First-principles data

the aqueous cleavage of the Si-N bond of Si(NH2)2F-NHSiH3 (a cluster model of silicon nitride) by HF, 2 further explicit waters, etchant at 1 mol/L, associative path by PBE0-D3(BJ)/SMD//B3LYP-D4 (remark: this method missed its lab check) -> Gibbs energy change ΔG for forming the prereaction complex from the separated reactants at 25 °C 15.8 kJ/mol, ΔG of the first intermediate (adduct) vs. separated reactants at 25 °C -49.5 kJ/mol, Gibbs free energy of TS2 (Si–O bond formation and 2 H transfers) relative to the separated reactants at 25 °C 7.6 kJ/mol, ΔG of the second intermediate vs. separated reactants (adduct, 25 °C) -76.7 kJ/mol, Int3 adduct free energy vs. free reactants (25 °C) -31.3 kJ/mol, Gibbs free energy of the fourth transition state (H transfer) relative to the separated reactants at 25 °C -31.0 kJ/mol
the aqueous oxidation of the Si-Si bond of SiH2(OH)-SiH3 (a cluster model of silicon) by H2O2, 3 further explicit waters, etchant at 1 mol/L, multistep oxidation by ωB97M-V/C-PCM//B3LYP-D4 (remark: this method missed its lab check) -> Gibbs energy change ΔG for forming the prereaction complex from the separated reactants at 25 °C 23.4 kJ/mol, Gibbs energy change at 25 °C on going from the separated reactants to transition state 1 (Si-O formation accompanied by 2 H transfers) 81.2 kJ/mol, ΔG of the first intermediate (adduct) vs. separated reactants at 25 °C 78.0 kJ/mol, ΔG(separated reactants → TS2) at 25 °C with 2 H transfers in TS2 80.8 kJ/mol, ΔG of the second intermediate vs. separated reactants (adduct, 25 °C) 32.7 kJ/mol, Gibbs energy of the third transition state relative to the separated reactants (Si-O forms, Si-Si breaks, O-O breaks and H transfer, 25 °C) 86.1 kJ/mol
the aqueous cleavage of the Ge-O bond of GeH2(SiH3)-OH (a cluster model of SiGe) by F⁻, 3 further explicit waters, etchant at 1 mol/L, associative path by DLPNO-CCSD(T)/CBS//B3LYP-D4 plus ωB97M-V/SMD solvation (remark: this method missed its lab check) -> Gibbs energy change ΔG for forming the prereaction complex from the separated reactants at 25 °C 30.8 kJ/mol, ΔG of the first intermediate (adduct) vs. separated reactants at 25 °C 54.9 kJ/mol, G_rel of the 2nd TS (H transfer, 25 °C, reference: reactants at infinite separation) 83.0 kJ/mol, ΔG of the second intermediate vs. separated reactants (adduct, 25 °C) 81.4 kJ/mol, Gibbs free energy of the product complex relative to the separated reactants at 25 °C 55.4 kJ/mol
the aqueous cleavage of the Sn-O bond of Sn(OH)2F-OSn(OH)3 (a cluster model of SnO2) by OH⁻, 3 further explicit waters, etchant at 1 mol/L, hydrolysis by PBE0-D3(BJ)/SMD//B3LYP-D4 (remark: this method missed its lab check; includes the metal's uptake of water; the metal may hold too few waters; forms with a further bridge, which can be much lower, were left out) -> Gibbs energy change ΔG for forming the prereaction complex from the separated reactants at 25 °C -134.5 kJ/mol, Gibbs free energy of activation for Sn–O bond cleavage at 25 °C relative to the separated reactants -92.3 kJ/mol, Gibbs free energy of the product complex relative to the separated reactants at 25 °C -114.6 kJ/mol
Si-O bond breaking by HF(aq) plus H3O⁺(aq) in SiO2 modeled as a Si(OH)3-OSiF3 cluster, 3 further explicit waters, etchant at 1 mol/L, its parts already together, associative path by r2SCAN-D4/SMD//B3LYP-D4 (remark: this method missed its lab check) -> Gibbs energy change ΔG for forming the prereaction complex from the separated reactants at 25 °C 26.0 kJ/mol, G_rel of the Si–F bond-forming, H-transfer transition state TS1 (25 °C, zero at separated reactants) 44.7 kJ/mol, Gibbs energy of the addition intermediate at 25 °C measured from the isolated reactants 18.8 kJ/mol, free energy of the second transition state (Si–O bond breaking and hydrogen transfer) with respect to the isolated reactants at 25 °C 37.6 kJ/mol, Gibbs free energy of the product complex relative to the separated reactants at 25 °C 13.3 kJ/mol
the aqueous cleavage of the Si-O bond of Si(OSiH3)2(CH3)-OSiH3 (a cluster model of a low-k organosilicate) by water (helped by NH4⁺), 3 further explicit waters, etchant at 1 mol/L, associative path by LC-ωPBE-D3(BJ)/SMD//B3LYP-D4 (remark: this method missed its lab check) -> Gibbs energy change ΔG for forming the prereaction complex from the separated reactants at 25 °C 32.5 kJ/mol, Gibbs energy change at 25 °C on going from the separated reactants to transition state 1 (Si-O formation accompanied by 2 H transfers) 115.8 kJ/mol, Gibbs energy of the addition intermediate at 25 °C measured from the isolated reactants 102.3 kJ/mol, Gibbs free energy of the product complex relative to the separated reactants at 25 °C 40.6 kJ/mol
Si–O bond cleavage in Si(OSiH3)(OH)2-OSiH3 (a cluster model of SiO2) by F⁻ in aqueous solution, 3 further explicit waters, etchant at 1 mol/L, associative path by r2SCAN-D4/SMD//B3LYP-D4 (remark: this method missed its lab check) -> Gibbs energy change ΔG for forming the prereaction complex from the separated reactants at 25 °C 8.6 kJ/mol, activation free energy from the separated reactants to the first transition state (Si–F bond formation) at 25 °C 29.6 kJ/mol, Gibbs energy of the addition intermediate at 25 °C measured from the isolated reactants 22.8 kJ/mol, Gibbs energy of the Si–O cleavage transition state (TS2) at 25 °C measured from the reactants at infinite separation 54.9 kJ/mol, Gibbs free energy of the product complex relative to the separated reactants at 25 °C 22.9 kJ/mol
aqueous cleavage of the Hf-O bond of Hf(OH)3-OTi(OH)3 (a cluster model of doped or mixed HfO2) by water, 3 further explicit waters, in pure water, hydrolysis by ωB97M-V/SMD//B3LYP-D4 (remark: this method missed its lab check; includes the metal's uptake of water; the metal may hold too few waters; forms with a further bridge, which can be much lower, were left out) -> Gibbs energy change ΔG for forming the prereaction complex from the separated reactants at 25 °C -59.4 kJ/mol, Gibbs free energy of activation for Hf–O bond cleavage at 25 °C relative to the separated reactants 17.1 kJ/mol, Gibbs free energy of the product complex relative to the separated reactants at 25 °C -25.1 kJ/mol